TASK on r2SCAN geometries predicts that heavily C-doped InAlP2 (P-4m2) with 6.25% substitution on the Al sublattice (6.8×10²⁰ cm⁻³) (ordered (non-random) alloy, ordered array of neutral dopants, undoped-host r2SCAN cell, site point group Cs, SOC off) (remark: not checked against measurements; another form is close in energy, and other methods may prefer it) has a computed average energy of the spin-majority C p gap state, referenced to the valence-band maximum of 0.46 eV, a computed minimum energy of the majority-spin C p impurity band in the band gap, measured from the valence-band edge of 0.39 eV, a computed top of the majority-spin-channel C p defect band in the gap, referenced to the VBM of 0.55 eV, an occupation of the in-gap majority-spin C p state of 100 % and a C weight of the majority-spin C p gap level of 32 %.